Relaxed structures from a DFT study of randomly placed V atoms on Al sites in NiAl (Pm-3m); 11.8 per 100 lattice sites, or 24% of the Al sites, begun with parallel moments

They can include metastable forms, forms that only their symmetry keeps from distorting, and reference structures, such as a clean host or a free molecule. Many lattices were held, and may come from another functional. Learned potentials proposed many of the starting structures, and made any amorphous part.

A periodic cell (81 Al, 106 Ni and 25 V atoms, net moment 7.1 μB), relaxed in PBEsol with the lattice free:
212
Lattice="0.0057 -11.4022 5.7476 2.8802 -5.7112 -11.5127 14.3414 2.8416 2.8704" pbc="T T T"
Al 4.323 -7.137 -10.062
Ni 5.793 -8.54 -8.651
Ni 5.753 -5.72 -8.661
Ni 11.442 -5.737 -8.658
Ni 2.906 -8.636 -8.624
Ni 2.874 -5.767 -8.594
Ni 8.638 -5.713 -8.648
Al 12.863 -7.135 -7.254
Al 4.318 -12.828 -7.195
Al 4.378 -9.985 -7.211
Al 7.2 -9.97 -7.192
V 10.043 -9.99 -7.204
V 4.377 -7.167 -7.222
Al 7.19 -7.109 -7.185
Al 10.032 -7.125 -7.18
Al 4.274 -4.283 -7.244
Al 7.168 -4.266 -7.195
Al 10.081 -4.289 -7.233
Al 12.913 -4.278 -7.194
Al 15.768 -4.305 -7.172
Ni 2.928 -5.906 -5.97
Ni 14.248 -8.543 -5.928
Ni 5.623 -2.805 -5.913
Ni 5.764 -14.293 -5.775
Ni 2.838 -14.241 -5.794
Ni 8.647 -11.401 -5.766
Ni 2.934 -8.588 -5.812
Ni 11.477 -8.605 -5.792
Ni 14.322 -5.804 -5.799
Ni 11.485 -5.702 -5.76
Ni 8.709 -2.881 -5.829
Ni 11.473 -2.845 -5.753
Ni 5.768 -11.41 -5.735
Ni 3.029 -11.334 -5.714
Ni 11.479 -11.349 -5.744
Ni 5.763 -8.493 -5.698
Ni 8.628 -8.519 -5.739
Ni 5.744 -5.676 -5.739
Ni 8.583 -5.648 -5.715
Ni 14.363 -2.835 -5.724
Al 4.322 -12.853 -4.35
Al 12.92 -12.831 -4.358
V 1.59 -4.365 -4.365
Al 15.743 -4.417 -4.362
V 4.139 -4.276 -4.406
Al 4.283 -15.686 -4.329
Al 7.21 -15.688 -4.346
Al 7.209 -12.843 -4.336
V 10.069 -12.82 -4.347
Al 7.208 -9.967 -4.32
Al 10.067 -9.953 -4.316
V 4.349 -9.934 -4.32
V 13.003 -9.934 -4.295
V 15.729 -9.845 -4.304
V 15.745 -7.319 -4.271
Al 12.894 -7.157 -4.334
Al 4.286 -7.073 -4.298
Al 10.051 -7.116 -4.312
V 7.169 -7.005 -4.319
Al 10.052 -4.286 -4.319
Al 12.912 -4.297 -4.333
V 7.122 -4.054 -4.292
V 7.121 -1.673 -4.334
V 10.005 -1.49 -4.319
Al 12.92 -1.413 -4.325
V 15.84 -1.468 -4.247
Ni 2.92 -11.391 -2.958
Ni 5.738 -14.254 -2.909
Ni 8.663 -14.254 -2.932
Ni 14.362 -14.31 -2.915
Ni 2.83 -14.186 -2.906
Ni 11.496 -14.246 -2.942
Ni 5.717 -11.413 -2.923
Ni 8.683 -11.428 -2.911
Ni 11.484 -11.382 -2.928
Ni 14.361 -11.435 -2.889
Ni 2.871 -8.549 -2.904
Ni 5.785 -8.528 -2.942
Ni 8.62 -8.513 -2.884
Ni 8.596 -5.656 -2.892
Ni 11.485 -5.694 -2.868
Ni 14.308 -5.734 -2.86
Ni 5.75 -5.611 -2.895
Ni 14.332 -2.88 -2.934
Ni 11.466 -2.844 -2.884
Ni 11.483 -8.583 -2.829
Ni 8.749 -2.896 -2.812
Ni 2.876 -2.814 -2.755
Ni 14.181 -8.483 -2.742
Ni 2.827 -5.768 -2.701
Ni 5.525 -2.918 -2.732
V 15.766 -9.918 -1.571
V 4.298 -12.79 -1.506
Al 7.204 -12.847 -1.474
Al 10.088 -12.831 -1.486
Al 1.44 -9.989 -1.457
Al 4.331 -9.979 -1.46
Al 7.207 -10.007 -1.466
Al 7.18 -7.116 -1.452
Al 15.797 -7.105 -1.469
V 15.836 -4.213 -1.511
Al 7.18 -1.495 -1.476
Al 12.972 -1.446 -1.454
Al 12.926 -12.834 -1.439
Al 15.801 -12.85 -1.433
V 10.042 -10.001 -1.443
Al 12.891 -10.035 -1.404
Al 1.418 -7.177 -1.411
Al 4.34 -7.179 -1.43
Al 10.04 -7.123 -1.432
Al 12.853 -7.095 -1.372
Al 1.417 -4.267 -1.406
V 4.243 -4.341 -1.437
Al 7.17 -4.268 -1.437
Al 10.089 -4.286 -1.39
Al 12.939 -4.262 -1.421
Al 1.394 -1.426 -1.414
V 4.302 -1.371 -1.434
Al 10.064 -1.43 -1.42
Ni 2.89 -14.11 -0.139
Ni 14.396 -0.059 -0.058
Ni 5.75 -11.476 -0.042
Ni 8.653 -11.471 -0.016
Ni 2.886 -11.393 -0.008
Ni 11.393 -11.428 0.032
Ni 14.444 -11.41 -0.015
Ni 2.88 -8.613 0.037
Ni 5.777 -8.589 0
Ni 8.634 -8.589 -0.034
Ni 11.413 -8.597 0.01
Ni 14.327 -8.56 -0.037
Ni 2.898 -5.764 -0.004
Ni 5.718 -5.707 -0.02
Ni 8.619 -5.692 0.007
Ni 11.471 -5.685 0.042
Ni 14.361 -5.679 -0.02
Ni 2.927 -2.81 -0.045
Ni 5.703 -2.831 -0.034
Ni 8.592 -2.848 0.033
Ni 11.526 -2.818 0.049
Ni 14.391 -2.842 0.011
Ni 5.801 -0.06 -0.028
Ni 2.865 0.019 -0.023
Ni 8.53 -0.045 0.001
Ni 11.497 -0.021 -0.012
Al 4.302 -12.857 1.44
Al 1.465 -12.848 1.426
Al 7.195 -10.055 1.413
Al 4.339 -10.018 1.443
Al 12.916 -10.004 1.431
Al 15.771 -9.931 1.369
Al 4.337 -7.167 1.434
Al 7.185 -7.144 1.418
Al 10.03 -7.147 1.442
Al 12.909 -7.141 1.436
Al 1.495 -4.278 1.429
Al 4.316 -4.282 1.414
Al 7.146 -4.283 1.412
Al 10.045 -4.266 1.446
Al 4.328 -1.412 1.43
V 7.166 -1.43 1.437
Al 10.043 -1.424 1.436
Al 10.035 1.405 1.414
V 12.91 1.365 1.449
Al 1.421 -9.992 1.458
Al 10.012 -10.012 1.455
Al 1.456 -7.16 1.451
Al 12.934 -4.258 1.456
V 12.938 -1.379 1.451
Ni 8.564 -11.484 2.842
Ni 11.445 -11.441 2.838
Ni 0.058 -5.678 2.822
Ni 8.509 -2.86 2.849
Ni 5.809 -11.469 2.864
Ni 2.858 -11.394 2.915
Ni 14.42 -11.422 2.853
Ni 2.888 -8.574 2.882
Ni 5.796 -8.581 2.88
Ni 8.571 -8.574 2.896
Ni 11.473 -8.576 2.878
Ni 14.334 -8.553 2.873
Ni 2.927 -5.724 2.857
Ni 5.758 -5.689 2.884
Ni 8.577 -5.686 2.857
Ni 11.486 -5.732 2.855
Ni 14.344 -5.742 2.89
Ni 5.782 -2.851 2.89
Ni 11.501 -2.826 2.865
Ni 14.356 -2.847 2.919
Ni 11.464 0.006 2.914
Ni 14.298 2.809 2.87
Ni 14.322 -0.014 2.96
Al 1.409 -9.973 4.314
Al 4.357 -9.99 4.302
V 7.177 -10.013 4.291
Al 10.01 -10.009 4.301
Al 12.921 -10.017 4.299
Al 4.322 -7.141 4.314
Al 7.188 -7.106 4.308
Al 10.04 -7.14 4.312
Al 12.902 -7.141 4.324
Al 10.012 -4.303 4.272
Al 12.904 -4.274 4.321
V 12.905 -1.456 4.322
Ni 8.55 -8.562 5.727
Ni 5.813 -8.543 5.733
Ni 11.48 -5.67 5.749
Ni 11.515 -8.621 5.751
Ni 14.308 -8.595 5.76
Ni 14.313 -5.671 5.773
Al 7.181 -9.984 7.168
Al 12.89 -7.128 7.181

A periodic cell (81 Al, 106 Ni and 25 V atoms, net moment 14.3 μB), relaxed in PBEsol with the lattice free:
212
Lattice="-2.8569 5.7406 -11.516 2.8523 -11.4968 -5.7647 -14.2414 -2.8652 -0.0081" pbc="T T T"
Al -7.129 -4.328 -15.859
Al -12.835 -7.165 -15.833
Al -9.984 -7.175 -15.844
Al -7.125 -7.178 -15.827
Al -4.258 -7.169 -15.806
V -4.29 -4.282 -15.779
Al -1.408 -4.281 -15.796
Ni -8.602 -2.866 -14.456
Ni -11.456 -2.763 -14.522
Ni -11.387 -8.621 -14.4
Ni -8.571 -8.602 -14.382
Ni -11.386 -5.754 -14.359
Ni -5.716 -5.762 -14.378
Ni -0.015 -5.767 -14.361
Ni -8.645 -5.732 -14.356
Ni -14.15 -2.808 -14.404
Ni -5.789 -2.837 -14.373
Ni -2.807 -2.82 -14.389
Ni -14.164 -5.683 -14.342
Ni -2.812 -5.747 -14.342
V -4.286 -4.287 -13.055
Al -12.826 -10.07 -12.958
Al -9.968 -10.081 -12.962
Al -12.809 -7.176 -12.951
V -9.989 -7.187 -12.963
Al -7.131 -7.191 -12.958
Al -4.278 -7.203 -12.976
V -1.432 -7.197 -12.973
Al -7.187 -4.309 -12.977
Al -1.397 -4.274 -12.969
V -7.22 -1.453 -12.955
Al -15.683 -1.421 -12.953
Al -4.296 -1.418 -12.996
Al -1.363 -1.393 -12.953
Al -7.127 1.43 -12.973
Al -4.295 1.428 -12.976
V -12.701 -4.239 -12.887
V -10.069 -4.2 -12.937
V -9.988 -1.507 -12.938
Al -12.786 -1.44 -12.902
Al -9.947 1.423 -12.899
Ni -11.368 -8.64 -11.555
Ni -8.562 -8.608 -11.571
Ni -2.824 -8.617 -11.56
Ni -0.034 -5.801 -11.569
Ni -5.664 -5.726 -11.585
Ni -2.852 -5.718 -11.638
Ni -5.714 -2.873 -11.609
Ni -2.878 -2.863 -11.612
Ni -5.656 -8.652 -11.464
Ni -0.091 -8.626 -11.516
Ni -11.388 -5.802 -11.46
Ni -14.191 -5.703 -11.52
Ni -8.617 -5.743 -11.546
Ni -14.229 -2.834 -11.468
Ni -14.262 0.007 -11.47
Ni -8.519 -0.011 -11.518
Ni -5.741 -0.031 -11.548
Ni -2.871 -0.009 -11.543
Ni -5.707 2.84 -11.467
Ni -14.277 2.877 -11.483
Ni -11.382 2.886 -11.465
Ni -8.483 2.892 -11.499
Ni -2.948 2.888 -11.535
Ni -8.519 -2.893 -11.447
Ni -11.366 -0.033 -11.445
Ni -11.424 -2.765 -11.302
Al -12.829 -10.062 -10.095
Al -9.931 -10.089 -10.1
Al -7.098 -10.101 -10.072
Al -12.828 -7.24 -10.117
Al -9.955 -7.233 -10.096
Al -7.112 -7.194 -10.129
Al -4.246 -7.181 -10.114
Al -1.449 -7.167 -10.106
Al -10.006 -4.308 -10.07
Al -7.088 -4.326 -10.11
Al -4.254 -4.301 -10.147
Al -1.458 -4.341 -10.142
Al -4.257 -1.453 -10.105
Al -7.095 -1.44 -10.08
Al -1.431 -1.445 -10.084
Al -12.817 1.432 -10.051
Al -4.279 1.4 -10.066
Al -15.724 1.458 -10.089
Al -1.513 1.479 -10.105
Al -4.301 4.317 -10.072
V -4.21 -10.093 -9.991
V -12.861 -4.296 -9.982
V -12.843 -1.394 -10.036
Al -9.902 -1.395 -10.041
Al -9.954 1.443 -10.048
Al -7.117 1.411 -10.047
Ni -5.729 -11.592 -8.701
Ni -8.55 -11.539 -8.66
Ni -5.664 -8.597 -8.663
Ni -0.039 -8.595 -8.671
Ni -11.428 -5.829 -8.698
Ni -8.506 -5.769 -8.702
Ni -0.018 -5.774 -8.654
Ni -5.662 -5.748 -8.694
Ni -0.055 -3.001 -8.74
Ni -5.649 -2.885 -8.673
Ni -14.382 -2.705 -8.715
Ni -14.308 0.016 -8.678
Ni -11.367 -11.46 -8.646
Ni -11.364 -8.683 -8.646
Ni -8.544 -8.648 -8.639
Ni -2.83 -8.511 -8.603
Ni -2.86 -5.735 -8.642
Ni -8.491 -2.867 -8.642
Ni -2.819 -2.897 -8.632
Ni -11.385 -2.729 -8.634
Ni -11.363 -0.025 -8.606
Ni -8.522 0.007 -8.572
Ni -5.67 -0.036 -8.636
Ni -2.837 -0.044 -8.613
Ni -5.68 2.841 -8.611
Ni -8.539 2.851 -8.625
Ni -2.917 2.899 -8.602
V -12.912 -4.283 -7.407
V -4.217 -10.094 -7.301
Al -9.965 -7.19 -7.254
Al -9.985 -4.311 -7.302
Al -7.067 -4.329 -7.279
Al -9.993 -12.931 -7.205
Al -12.81 -10.055 -7.199
V -9.951 -10.056 -7.218
Al -7.104 -10.071 -7.237
Al 1.4 -10.062 -7.225
Al -1.421 -10.045 -7.205
Al -12.854 -7.212 -7.237
Al -7.101 -7.198 -7.236
Al -4.276 -7.17 -7.182
Al -1.405 -7.164 -7.161
Al -4.261 -4.313 -7.204
Al -1.407 -4.326 -7.184
V -9.942 -1.455 -7.191
Al -4.232 -1.477 -7.19
V -1.312 -1.455 -7.239
Al -12.894 -1.38 -7.23
Al -7.078 -1.437 -7.213
Al -9.954 1.427 -7.161
Al -4.287 1.394 -7.177
Al -1.468 1.441 -7.159
Al -7.109 1.405 -7.133
Ni -11.457 -5.698 -6.008
Ni -11.496 -2.885 -6.044
Ni -8.48 -2.925 -5.956
Ni -8.52 -5.717 -5.903
Ni -11.361 -11.467 -5.797
Ni -8.581 -11.476 -5.808
Ni -5.673 -11.465 -5.806
Ni -2.781 -11.472 -5.751
Ni 2.788 -11.49 -5.781
Ni -5.66 -8.67 -5.837
Ni -2.85 -8.66 -5.763
Ni -11.319 -8.591 -5.776
Ni -8.614 -8.594 -5.799
Ni -5.735 -5.708 -5.768
Ni -2.776 -2.902 -5.77
Ni -2.859 -0.016 -5.757
Ni -0.007 -11.422 -5.689
Ni 0.012 -8.625 -5.704
Ni 0.008 -5.752 -5.705
Ni -2.837 -5.715 -5.723
Ni -14.22 -2.893 -5.737
Ni -5.738 -2.932 -5.75
Ni 0.006 -2.857 -5.705
Ni -11.327 -0.079 -5.74
Ni -8.564 -0.065 -5.678
Ni -5.678 -0.064 -5.723
Ni -14.255 0.016 -5.729
Al -7.157 -7.14 -4.379
V -9.982 -6.929 -4.362
V -10.034 -4.278 -4.387
Al -9.957 -10.023 -4.326
Al -7.148 -10.045 -4.349
Al -4.311 -7.167 -4.338
Al -1.433 -7.191 -4.306
Al -12.741 -7.112 -4.336
Al 1.488 -7.144 -4.314
V -12.648 -4.299 -4.346
V -7.3 -4.3 -4.329
Al -4.321 -4.321 -4.323
V -1.398 -4.315 -4.334
V -9.971 -1.721 -4.332
Al -12.776 -1.499 -4.323
Al -7.143 -1.511 -4.308
Al -4.248 -1.5 -4.337
Al -1.407 -1.429 -4.329
V -4.387 1.441 -4.292
Al -1.45 1.442 -4.32
Ni -5.791 -5.75 -2.892
Ni -2.872 -5.742 -2.906
Ni 0.017 -5.702 -2.923
Ni -14.251 -2.91 -2.89
Ni -5.696 -2.891 -2.858
Ni -2.816 -2.934 -2.933
Ni -0.03 -2.863 -2.916
Ni -5.581 -0.142 -2.86
Ni -2.905 0.034 -2.939
Ni -11.368 -5.7 -2.751
Ni -8.51 -5.737 -2.793
Ni -8.558 -2.922 -2.765
Ni -11.387 -2.917 -2.742
V -1.511 -1.441 -1.461
Al -12.888 -4.308 -1.416
Al -9.952 -4.319 -1.36
Al -9.971 -1.429 -1.406
Al -7.084 -1.432 -1.413
V -4.169 -1.431 -1.404

A periodic cell (81 Al, 106 Ni and 25 V atoms, net moment 12.8 μB), relaxed in PBEsol with the lattice free:
212
Lattice="0.0006 -5.8278 11.3966 -8.5077 8.7471 5.7006 -11.34 -8.7434 -2.8506" pbc="T T T"
Al -9.973 -7.319 -1.407
Ni -14.16 -5.724 -0.051
Ni -11.431 -8.748 -0.02
Ni -11.405 -5.927 0.023
Ni -8.6 -5.836 0.032
Ni -8.603 -2.96 0.022
Ni -5.732 -2.969 -0.003
Al -12.864 -7.325 1.411
Al -9.984 -7.342 1.427
Al -7.159 -4.402 1.438
Al -4.266 -4.403 1.409
Al -15.617 -4.297 1.408
Al -12.699 -4.313 1.418
Al -7.076 -1.466 1.41
Al -4.278 -1.544 1.419
Al -1.414 -1.503 1.427
Al -12.758 -1.383 1.432
Al -9.894 -1.359 1.429
V -1.623 1.407 1.388
V -9.936 -4.414 1.532
Ni -8.501 -6.005 2.839
Ni -14.196 -5.647 2.818
Ni -2.82 -3.008 2.8
Ni -17.034 -2.927 2.845
Ni -14.185 -2.893 2.845
Ni -11.274 -2.795 2.846
Ni -8.518 -2.806 2.826
Ni -2.889 -0.102 2.832
Ni -17.025 0.04 2.823
Ni -5.601 -0.047 2.837
Ni -8.371 0.069 2.783
Ni -8.364 2.841 2.821
Ni -5.656 3.002 2.845
Ni -11.452 -8.721 2.882
Ni -8.533 -8.725 2.86
Ni -11.452 -5.937 2.86
Ni -5.73 -5.835 2.853
Ni -5.751 -2.994 2.871
Ni -14.192 0.026 2.883
Ni -11.362 0.076 2.882
V -10.012 -7.274 4.243
V -9.88 -4.373 4.197
V -7.222 -4.411 4.244
Al -12.702 -4.298 4.248
Al -1.435 -1.528 4.249
Al -4.227 1.484 4.231
Al -12.786 -10.233 4.29
Al -9.974 -10.162 4.285
V -12.995 -7.267 4.272
Al -7.069 -7.339 4.29
Al -4.294 -4.412 4.268
V -15.584 -4.319 4.278
Al -4.286 -1.563 4.266
Al -15.614 -1.461 4.276
Al -18.435 -1.438 4.285
Al -12.751 -1.433 4.278
Al -9.874 -1.364 4.264
Al -7.064 -1.435 4.285
Al -15.635 1.468 4.276
V -12.783 1.465 4.27
Al -9.864 1.47 4.273
Al -6.99 1.45 4.265
V -9.841 4.337 4.319
Al -12.758 4.362 4.283
V -7.135 4.378 4.287
Ni -11.407 -8.662 5.649
Ni -11.374 -5.836 5.626
Ni -11.325 -11.746 5.66
Ni -14.139 -8.852 5.741
Ni -8.582 -8.706 5.69
Ni -8.525 -5.938 5.659
Ni -5.727 -5.811 5.685
Ni -14.169 -5.632 5.707
Ni -5.738 -2.997 5.66
Ni -2.865 -2.962 5.704
Ni -17.027 -2.941 5.745
Ni -14.198 -2.909 5.697
Ni -11.222 -2.857 5.666
Ni -0.01 -2.91 5.72
Ni -8.524 -2.826 5.682
Ni -2.877 -0.146 5.655
Ni -17.024 -0.019 5.707
Ni -14.162 0.013 5.664
Ni -11.334 0.028 5.689
Ni -8.45 0.02 5.748
Ni -5.571 0.011 5.721
Ni -8.403 2.829 5.713
Ni -14.193 2.909 5.677
Ni -11.356 2.894 5.66
Ni -5.585 2.947 5.721
Ni -11.304 5.788 5.698
Ni -8.476 5.881 5.695
Al -12.685 -10.209 7.146
Al -9.974 -10.209 7.127
Al -15.522 -7.27 7.086
Al -9.953 -7.259 7.115
Al -7.099 -7.317 7.136
Al -4.266 -7.3 7.131
Al -12.77 -7.232 7.105
Al -9.896 -4.374 7.061
Al -7.116 -4.38 7.114
Al -1.443 -4.399 7.124
Al -12.725 -4.308 7.122
Al -4.266 -1.512 7.137
Al -18.469 -1.447 7.134
Al -15.585 -1.438 7.128
Al -12.723 -1.446 7.109
V -9.895 -1.426 7.127
Al -7.057 -1.445 7.143
Al -15.588 1.417 7.103
V -4.035 1.442 7.101
Al -12.756 1.466 7.121
Al -9.894 1.477 7.129
V -9.873 4.35 7.063
Al -7.071 4.361 7.142
Al -4.287 -4.384 7.163
Al -15.601 -4.314 7.184
Al -6.969 1.463 7.162
Ni -11.364 -11.812 8.541
Ni -8.61 -11.675 8.537
Ni -5.683 -8.816 8.511
Ni -11.302 -2.927 8.517
Ni -8.5 -2.874 8.549
Ni -14.147 -0.007 8.543
Ni -11.29 0.009 8.542
Ni -11.302 2.941 8.544
Ni -8.598 -8.777 8.575
Ni -14.084 -8.74 8.57
Ni -11.324 -8.654 8.571
Ni -16.967 -5.881 8.551
Ni -14.129 -5.78 8.583
Ni -11.346 -5.76 8.577
Ni -8.505 -5.822 8.558
Ni -5.668 -5.835 8.583
Ni -2.905 -5.811 8.584
Ni -2.865 -2.962 8.6
Ni -14.135 -2.881 8.58
Ni -5.674 -2.919 8.615
Ni -17.042 -2.825 8.571
Ni -8.549 -0.029 8.583
Ni -5.584 0.001 8.557
Ni -8.528 2.957 8.599
Ni -5.572 2.977 8.571
Ni -8.489 5.773 8.573
Al -4.268 -7.376 9.924
V -18.422 -4.381 9.889
Al -7.071 1.472 9.946
V -12.638 -10.15 10.008
V -10.042 -10.231 9.995
Al -7.17 -10.228 9.977
Al -15.55 -7.289 9.971
Al -7.127 -7.338 9.952
Al -12.727 -7.243 9.993
Al -9.916 -7.239 9.997
Al -7.05 -4.371 9.979
Al -1.481 -4.412 9.99
Al -15.598 -4.329 9.973
V -12.756 -4.341 9.978
Al -9.897 -4.341 9.979
Al -12.721 -1.45 9.97
Al -9.928 -1.479 9.993
Al -4.235 -1.454 9.985
Al -15.596 -1.426 9.996
V -7.098 -1.423 9.962
Al -12.762 1.459 9.971
V -9.943 1.465 9.95
Al -9.927 4.368 9.982
V -7.076 4.359 10.056
V -4.268 -4.372 10.15
Ni -5.654 -5.996 11.34
Ni -5.725 -2.738 11.341
Ni -8.535 0.02 11.317
Ni -14.12 -8.722 11.383
Ni -2.88 -5.994 11.37
Ni -17.025 -5.798 11.372
Ni -14.166 -5.781 11.379
Ni -8.428 -5.768 11.41
Ni -0.032 -5.788 11.39
Ni -11.351 -5.74 11.391
Ni -17.094 -2.915 11.376
Ni -14.111 -2.874 11.398
Ni -11.385 -2.932 11.427
Ni -8.414 -2.914 11.403
Ni -2.747 -2.742 11.438
Ni -14.133 -0.047 11.444
Ni -11.348 -0.006 11.409
Ni -5.658 0.031 11.357
Ni -11.357 2.913 11.382
Ni -8.555 2.868 11.375
Ni -11.266 -8.669 11.47
V -4.22 -4.367 12.735
Al -15.598 -7.262 12.818
V -18.439 -4.387 12.79
V -6.816 -4.358 12.762
Al -15.608 -4.333 12.812
Al -12.775 -4.344 12.849
Al -9.865 -4.346 12.826
Al -15.637 -1.467 12.82
Al -9.896 -1.488 12.846
Al -7.097 -1.399 12.824
Al -4.239 -1.406 12.815
Al -9.958 1.454 12.82
Al -7.095 1.465 12.801
V -12.745 -1.478 12.854
Ni -11.314 -0.071 14.248
Ni -8.48 2.956 14.215
Ni -14.177 -2.892 14.269
Ni -11.341 -2.926 14.311
Ni -8.505 0.024 14.265
Ni -5.707 0.027 14.258
Al -9.919 1.435 15.645
Al -7.089 1.49 15.667
